Compound, Symmetry, Case, Theory, Cu magnetic moment [μ_B], C magnetic moment [μ_B]
cubic Co, Fm3̄m, "interstitial C paired with Cu substituting for Co, 108-site supercell, 3.95 Å apart, sharing 1 host neighbour, C beside 6 Co", DFT-r2SCAN, 0.04, 0.15